Computed values

| Formula | Space group | System | Theory | Result |
|---|---|---|---|---|
| double perovskite Rb<sub>2</sub>AgSbCl<sub>6</sub> | - | - | LDA (VWN) | CBM effective mass 0.34 m₀ |
| In<sub>3</sub>GaTe<sub>2</sub>Se<sub>2</sub> | P3m1, no. 156 | +0.8% biaxial strain parallel to (0001) | PBE+D3(BJ) | total energy per atom referenced to zero strain 0.716 meV atom⁻¹; average in-plane stress (σ<sub>xx</sub> + σ<sub>yy</sub>)/2 (tensile > 0) 0.514 GPa |